Computed values

reactant complex of the gas-phase reaction HfCp2Cl2 + Si(NH2)4 → Hf(NH2)Cp2Cl + SiCl(NH2)3, singlet; second reactant: a molecular model of an amino group; surface modeled: silicon nitride / PBE0-D3(BJ)//ωB97X-D3(BJ) (remark: not checked against measurements) / ΔH_298 with respect to the isolated reactants: -29.1 kJ/mol
reactant complex of the gas-phase abstraction MoH2(EtCp)2 + CH3 → MoH2(cyclo[C(CHCH3)CHCHCHCH])(EtCp) + CH4, multiplicity: doublet / r2SCAN-D4//ωB97X-D3(BJ) (remark: not checked against measurements) / ΔH_298 with respect to the isolated reactants: -3.0 kJ/mol
an intermediate of the gas-phase protolysis PtF6 + CH3SH → Pt(CH3S)F5 + HF, triplet, whose only reacting bonds are the old Pt-F and the new H-F / r2SCAN-D4//ωB97X-D3(BJ) (remark: not checked against measurements; strong spin-orbit coupling is left out) / ΔH_298 with respect to the isolated reactants: -172.2 kJ/mol
the reactant complex of the gas-phase oxygen transfer Cu(acac) + N2O → CuO(acac) + N2, singlet; acac: acetylacetonate / ωB97M-V//ωB97X-D3(BJ) (remark: not checked against measurements) / ΔH_298 with respect to the isolated reactants: -54.2 kJ/mol
the product complex of the gas-phase ligand exchange Nb((CH3)3CN)(N(CH3)2)3 + AlH(CH3)2 → NbH((CH3)3CN)(N(CH3)2)2 + Al(N(CH3)2)(CH3)2, singlet / ωB97M-V//ωB97X-D3(BJ) (remark: not checked against measurements) / ΔH_298 with respect to the isolated reactants: -196.6 kJ/mol
the reactant complex of the gas-phase protolysis Hf(NH2)Cl3 + NH3 → Hf(NH2)2Cl2 + HCl, singlet / r2SCAN-D4//ωB97X-D3(BJ) (remark: not checked against measurements) / ΔH_298 with respect to the isolated reactants: -89.1 kJ/mol
product complex of the gas-phase ligand exchange Rh(hfac)(CO)2 + SiH3N(CH3)2 → Rh(N(CH3)2)(CO)2 + SiH3OC(CF3)(CHC(CF3)(O)), singlet; hfac: hexafluoroacetylacetonate / r2SCAN-D4//ωB97X-D3(BJ) (remark: not checked against measurements) / ΔH_298 with respect to the isolated reactants: -23.5 kJ/mol
reactant complex of the gas-phase protolysis SiCl(CH3)2(N(CH3)2) + HCl → SiCl2(CH3)(N(CH3)2) + CH4, total electron spin 0 / PW6B95-D3(BJ)//ωB97X-D3(BJ) (remark: not checked against measurements) / ΔH_298 with respect to the isolated reactants: -32.8 kJ/mol
the reactant complex of the gas-phase ligand exchange RhH2Cl + BH3 → RhH3 + BH2Cl, singlet / PW6B95-D3(BJ)//ωB97X-D3(BJ) (remark: not checked against measurements) / ΔH_298 with respect to the isolated reactants: -173.1 kJ/mol
the reactant complex of the gas-phase ligand exchange AlF3 + SiH(CH3)3 → AlHF2 + SiF(CH3)3, singlet / PW6B95-D3(BJ)//ωB97X-D3(BJ) (remark: not checked against measurements) / ΔH_298 with respect to the isolated reactants: -70.9 kJ/mol
an intermediate of the gas-phase protolysis Ta(OH)3I2 + H2O → Ta(OH)4I + HI, singlet, whose only reacting bonds are the old H-O and the new Ta-O / PW6B95-D3(BJ)//ωB97X-D3(BJ) (remark: not checked against measurements) / ΔH_298 with respect to the isolated reactants: -18.8 kJ/mol
pre-reactive complex for the oxidative addition reaction NiCl2 + HBr → NiHBrCl2 in the gas phase, in the S = 1 spin state / PBE0-D3(BJ)//ωB97X-D3(BJ) (remark: not checked against measurements) / ΔH_298 with respect to the isolated reactants: -40.3 kJ/mol
intermediate of the gas-phase ligand exchange MoO2(acac)2 + SiH3N(CH3)2 → MoO2(N(CH3)2)(acac) + SiH3OC(CH3)(CHC(CH3)(O)), singlet, with both the old and the new bonds; acac: acetylacetonate / PBE0-D3(BJ)//ωB97X-D3(BJ) (ωB97X-V for some structures) (remark: not checked against measurements) / ΔH_298 with respect to the isolated reactants: -5.4 kJ/mol
gas-phase WHF5···BH3 adduct formed prior to ligand exchange to WH2F4 and BH2F, total electron spin 0 / PBE0-D3(BJ)//ωB97X-D3(BJ) (remark: not checked against measurements) / ΔH_298 with respect to the isolated reactants: -124.0 kJ/mol
the reactant complex of the gas-phase ligand exchange CrO2Cl2 + AlI3 → CrO2ClI + AlClI2, singlet / ωB97M-V//ωB97X-D3(BJ) (remark: not checked against measurements) / ΔH_298 with respect to the isolated reactants: -54.5 kJ/mol
product complex of the gas-phase ligand exchange MoO2(acac)2 + BH3 → MoH(O)2(acac) + BH2OC(CH3)(CHC(CH3)(O)), singlet; acac: acetylacetonate / r2SCAN-D4//ωB97X-D3(BJ) (remark: not checked against measurements) / ΔH_298 with respect to the isolated reactants: -98.3 kJ/mol